Calculated properties

Within DFT-r2SCAN, Ni at the Σ11 (113)[1-10] symmetric tilt grain boundary in fcc Rh (most stable site, one solute atom per 0.84 nm²) is found to have a distance between the nickel solute and its closest rhodium neighbor of 2.49 angstrom, a net Bader charge of the Ni solute of 0.25 e, a Hirshfeld magnetic moment of the Ni solute of 0.83 μB and a Voronoi volume of the Ni solute of 13.7 Å3. Vacancy-mediated migration of Ni in N1 Zr1 (Fm$\bar{3}$m, no. 225) (Zr-site substitutional–vacancy pair, vacancy also on the Zr site) was studied in DFT-r2SCAN, where its nickel Bader net charge in the minimum-energy state equals 0.36 e, its local magnetic moment on Ni in the most stable configuration equals 0.0 μB, its relaxation volume in the lowest-energy state equals -3.9 Å3, its shortest Ni-N distance in the lowest-energy state equals 1.97 angstrom and its shortest Ni-Zr distance in the lowest-energy state equals 2.54 angstrom. A surface N atom (bonded to 2 H and Si, and to Br of the adsorbate; donating an H bond to N; level with the adsorbate-free surface's top heavy atom) beside intact adsorbed Br2 on β-Si$_3$N$_4$ (0001) facet functionalized with NH$_2$ at 6.0/nm² and NH at 6.0/nm² (surface concentration Γ = 0.67 nm⁻²) was studied in r2SCAN on r2SCAN+rVV10 geometries, where its ground-state q$_{Bader}$(N) equals -1.47 e and its Bader charge on core-ionised N, counting the hole's positive charge equals -1.38 e. N on C's site next to Si on C's site in C (Fd-3m) (in its lowest form at each charge) was studied in DFT-r2SCAN, where its relaxation volume (charge state +1, electron reservoir at the VBM) equals 8.5 Å3, its trace of the relaxation volume tensor for q = +1, E$_F$ at the CBM equals 9.4 Å3, its strain derivative of the defect formation energy, dE_f/dε, for biaxial tension in the (001) plane, q = +1, E$_F$ at the VBM equals -429 meV/%, its rate of change of the formation energy with uniaxial-stress tensile strain along [110], q = +1, Fermi energy at the valence band edge, lowest value over orientations equals -223 meV/% and its max ∂E$_{form}$/∂ε for [110] uniaxial stress, tension positive, maximum taken over orientations, charge state q = +1, ε$_F$ = VBM equals -200 meV/%. Within rev-vdW-DF2, (CH3)3CNH adsorbed on Si-terminated Mo5Si3(110) is found to have a net charge of the adsorbed species by Bader analysis of -0.44 e, a ΔΦ (after minus before adsorption) at one adsorbate per 1.01 nm² of -0.61 eV and an upper end of the adsorbate's harmonic vibrational spectrum of 3285 cm⁻¹. Within r2SCAN+rVV10//rev-vdW-DF2, the reaction WOCl4* + H* → WOCl3* + HCl* on Si-terminated tetragonal WSi2(112) (remark: this method puts whole depositions too far uphill; the surface itself rearranges) is found to have a reaction energy for separately adsorbed reactants and products of 0.67 eV. Zr substituting for Mo at the unstable stacking fault for 1/2[11$\bar{1}$] slip on (112) in Mo (Im$\bar{3}$m, no. 229) was studied in DFT-r2SCAN, where its Bader charge on Zr at the site closest to the fault plane equals 1.20 e, its shortest interatomic distance from Zr at the site adjacent to the fault plane (closest site) equals 2.786 angstrom, its Bader charge of Zr far from the fault equals 1.19 e, its d$_{NN}$(Zr) far from the fault equals 2.776 angstrom and its relaxation volume at a bulk-like site far from the fault plane equals 4.7 Å3. The N$_{F}$ defect in rhombohedral YOF was studied in r2SCAN with HSE06 band edges (remark: such peaks were too low in GaN), where its vertical emission energy for radiative electron capture by the -1 state equals 2.16 eV. Within rev-vdW-DF2, the reaction AlHCl* → AlCl* + H* on Co(0001) (remark: this method puts whole depositions too far uphill) is found to have a reaction energy for separately adsorbed reactants and products of -0.83 eV. An O atom (bonded to 1 In, 1 Ga and 2 Zn at 1.91 to 2.26 Å) in amorphous InGaZnO4 of low density (4.75 g/cm³) (defect-free, quenched sample 1) was studied in DFT-r2SCAN (remark: such values missed their lab check; a learned potential made the glass), where its ¹⁷O quadrupolar coupling constant C_Q equals -3.10 MHz and its quadrupolar asymmetry parameter η$_Q$ equals 0.24. Er-substituted wurtzite AlN (25% cation-site substitution) (zero pressure, one Al$_{36}$Er$_{12}$N$_{48}$ SQS) was studied in DFT-HSE06, where its κ$_⊥$ (static, perpendicular to c, fixed strain) equals 9.29 and its static dielectric constant parallel to c at constant strain, ε$_∥$^S equals 11.94. The O$_{i}$ defect in B1 MgO (charge -2, atom: Mg with 7 O at 1.83 to 2.43 Å, 1.8 Å from the defect) was studied in DFT-r2SCAN, where its Mg Bader charge q (ground state) equals 1.66 e and its defect-induced change in the Bader charge on magnesium equals -0.01 e. polar o-HfO$_2$ with 3.12% of the cations replaced by Mg and 1.56% of the O sites left vacant as compensation ((001) film, equibiaxial strain -1%, one SQS realization (Hf$_{31}$MgO$_{63}$), lowest unconstrained path found for polarization switching in 32 f.u.) was studied in DFT (LDA) (remark: not checked against measurements; the path passes a structure below both polar states), where its energy barrier for polarization reversal equals 32.7 meV per formula unit. Within CCSD(T)//ωB97X-D3(BJ), the gas-phase dissociative ionization e⁻ + SiMe3F → SiMe3 + F⁺ + 2 e⁻ (remark: not checked against measurements) is found to have a thermodynamic energy threshold E$_{thr}$ at 0 K of 24.22 eV. the elementary step CHCHCC* → CHCHC* + C* on the Mo/N termination of β-Mo$_2$N(001) was studied in harmonic transition-state theory on r2SCAN+rVV10//rev-vdW-DF2 (remark: the same calculation in rev-vdW-DF2 missed its lab check on barriers; a much lower path may exist), where its log10(k$_1$/s⁻¹), forward step, T = 200 °C equals -0.7, its log10(k$_1$/s⁻¹), forward step, T = 300 °C equals 1.7, its log10(k$_1$/s⁻¹), forward step, T = 400 °C equals 3.3 and its common logarithm of the rate constant of the back reaction in s⁻¹ per site, at 300 °C and unit coverages equals -0.8. Within CCSD(T)//PBE0-D3(BJ), the gas-phase reaction Al(CH3)2F → Al(CH2)F + CH4 (remark: not checked against measurements) is found to have an enthalpy change for the reaction at 298 K of 285.2 kJ/mol. polar orthorhombic (Pca21) ZrO2 with Y on 12.5% of the cation sites, Ge on 6.25% of the cation sites and compensating vacancies on 3.12% of the O sites (stress-free, one quasi-random Zr26Y4Ge2O62 cell) was studied in DFT-r2SCAN (remark: not checked against measurements; the polar phase is strongly distorted), where its unit-cell edge length a equals 5.276 angstrom, its b equals 5.113 angstrom and its c lattice parameter equals 5.140 angstrom. Within r2SCAN ΔSCF, P on Ga's site in zinc-blende GaAs (F-43m) (charge +2, atom: As with 1 P at 2.38 Å and 3 Ga at 2.53 Å, 2.4 Å from the defect) (remark: such values missed their lab check; one k-point can split like atoms by about 0.3 eV) is found to have an As 3d XPS chemical shift relative to the defect-free host of 1.15 eV, an initial-state contribution to the As 3d core-level shift relative to the perfect crystal of 1.25 eV and a screening contribution to the As 3d binding-energy shift with respect to the pristine crystal of -0.10 eV. Within DFT (LDA), rutile-structured TiO$_2$ with Ti-site Si substitution (1 in 8 f.u.) ((110) film clamped to the lattice of RuO2, space group P1, the ideal rutile cell's axes a ≤ b, single domain at 0 K and fixed strain) (remark: the same calculation in r2SCAN+rVV10 missed its lab check; a very soft mode makes the permittivity uncertain normal to the film; for one orientation of the dopants; the cell is polar, so this may be a frozen ferroelectric's response; undoped rutile TiO2 comes out much too soft) is found to have a lowest principal static k-value of 95.5, a middle eigenvalue of the static dielectric tensor of 171 and a largest principal static dielectric constant of 255. Within DFT-r2SCAN, the Si vacancy at the C core of the Frank partial of vacancy type in SiC (P63mc) (4H polytype, Burgers vector 1/4[0001], line along ⟨11-20⟩, fault plane (0001), lowest core structure found, one defect per 12.3 Å of line) (remark: not checked against measurements; a neighbour fills the vacancy at the core or in the bulk) is found to have a (+2/+1) transition level above the bulk valence band maximum for the defect at the dislocation core of 0.62 eV, a (+1/0) transition level above the bulk valence band maximum for the defect at the dislocation core of 0.82 eV, a (0/-1) transition level above the bulk valence band maximum for the defect at the dislocation core of 1.48 eV, a (+2/+1) transition level above the bulk valence band maximum for the defect in bulk material of 0.93 eV, a (+1/-1) transition level above the bulk valence band maximum for the defect in bulk material of 1.42 eV and a (-1/-2) transition level above the bulk valence band maximum for the defect in bulk material of 2.01 eV. CsCl-type NiAl(110) roughened by a half-monolayer strip of its own atoms between two straight steps (about 12.1 Å between adjacent steps, 70 Å² simulation cell area) was studied in PBEsol + Boltzmann transport (remark: the same calculation in r2SCAN missed its lab check on pure metals), where its 1 − p, with p the Fuchs specularity parameter (0 for specular reflection) equals 0.555, its dρ/d(1/t) per surface in the thick-film limit, averaged over transport directions equals 7.64 μΩ cm nm, its thick-film resistivity increase times thickness per surface for current along [001], parallel to the steps equals 5.62 μΩ cm nm and its per-surface coefficient of the 1/thickness term in thick-film resistivity along [1$\bar{1}$0], across the steps equals 9.65 μΩ cm nm. Within B2GP-PLYP-D3(BJ)//ωB97X-D3(BJ), dissociative electron attachment to gas-phase GeCl$_3$(OH) producing GeCl$_3$⁻ and OH (remark: not checked against measurements) is found to have a thermodynamic energy threshold E$_{thr}$ at 0 K of 0.34 eV. A Ga atom (bonded to 5 O; 3.48 Å from the defect) at an O vacancy holding two H (charge 0; as two H on metals; the missing O was bonded to 1 In and 2 Ga; nearest metals Ga at 1.9 Å, Ga at 2.0 Å, In at 2.2 Å, In at 3.2 Å and Ga at 3.2 Å) in amorphous InGaO_x (In/Ga = 1/1) was studied in DFT-r2SCAN (remark: not checked against measurements; a learned potential made the glass; with the core hole its sign may differ), where its Ga 1s XPS binding energy shift (initial-state approximation) referenced to the mean of all Ga sites in the defect-free film equals 0.17 eV and its initial-state gallium 1s core-electron binding energy minus that of the same atom without the defect equals 0.06 eV. Within r2SCAN+rVV10, initially bare GaN(10-10), after adsorbing 2.0 HF per nm² (0.99 nm² cell) is found to have a shift of the vacuum level from the unmodified surface, relative to the potential deep in the slab of 0.77 eV.